DFT results

MAX-phase Cr$_{2}$GaN by DFT (r2SCAN) -> total magnetic moment per atom 0.00 μ_B/atom
Li$_{3}$CaMnN$_{3}$ [R$\bar{3}$] by DFT (r2SCAN) -> total magnetic moment per atom 0.00 μ_B/atom
FeRh$_{4}$Al$_{5}$ [P4/mmm] by DFT (r2SCAN) -> total magnetic moment per atom 0.00 μ_B/atom
Cs2NpBr2Cl4 [I4/mmm] by r2SCAN+rVV10 -> total magnetic moment per atom 0.33 μ_B/atom